First-principles data

formula, space group, system, theory, remark, result
Bi1 Br1 Ca1 S2 (010) surface, #12, 6.0 Å film, HSE06, -, VBM depth below vacuum 6.1 eV
Mo6 Nb2 W1 (100) surface, #12, 6.1 Å film, r2SCAN, -, work function Φ 3.9 eV
Zr4AlN2, Cmcm, -, r2SCAN+D3(BJ)-ATM, -, average DOS within approximately ±0.4 eV of the Fermi level 0.386 states/eV per atom
N2 Sn3 Y6, #139, -, r2SCAN, -, crystallographic density D_x 5.570 g/cm³; avg. NN distance r_NN 2.559 Å; a 4.694 Å; length of lattice vector c 24.83 Å; mean nearest-neighbour distance of Y 2.342 Å
Fe1 Pd6 Zn5 (100) surface, #12, 13.0 Å film, PBEsol, -, net magnetization 0.3 Bohr magnetons per atom
La2Fe4AsPN2, Amm2, -, r2SCAN, -, crystallographic density D_x 6.928 g/cm³; avg. NN distance r_NN 2.196 Å; a 7.311 Å; cell length b 3.730 Å; length of lattice vector c 11.16 Å; average bond length from P to its 6 closest atoms 2.400 Å
Cu2WO5, C2/m, "N substituting for O (4-fold site), 1 in 20", r2SCAN, -, substitution energy E_sub 3.5 eV
Ni4 Sn6 Y1, #121, -, r2SCAN, -, formation energy from the elements -0.3 eV per atom
Cd1 Mg1 S3 Zn1, #8, "Va_S× center (next to 2 Cd, 1 Mg and 1 Zn), 36-atom cell, from the pure elements", r2SCAN+D3(BJ)-ATM, doubtful: it includes the strain energy of another functional's geometry, E_f 3.5 eV
Co1 Sb2 Y1, #129, -, MACE-MPA-0 (machine-learned potential), -, formation energy from the elements -0.6 eV per atom
Au2 Br1 Cs3 (110) surface, #123, 8.9 Å film, PET-OMat-S (machine-learned potential), -, surface energy 0.1 J/m^2
As2 Ba2 Mn1 N1 Ni1, #1, -, r2SCAN, doubtful: the cell and its end members may not have kept one structure, alloy formation enthalpy from the C2/m parent compounds Ba₂Ni₂As₂N and Ba₂Mn₂As₂N -171.0 meV per atom
Cu1 Ni1 O2, -, "(100)-oriented slab, about 7 Å thick (on the ordered crystal's own axes)", PBEsol, -, net magnetization 0.3 Bohr magnetons per atom
Al1 Ca1 Zn3 (100) surface, #107, 8.3 Å film, HSEsol, -, average DOS within approximately ±0.2 eV of the Fermi level 0.397 states/eV per atom
MoNi5, Cmmm, -, HSE06, -, average DOS within approximately ±0.4 eV of the Fermi level 0.547 states/eV per atom
Co1 La6 Te2, #157, "Co_Te× center, 27-atom cell", PBEsol, -, average outward displacement of the defect's nearest neighbors -0.123 Å; displacement d_max of the most displaced host atom 0.270 Å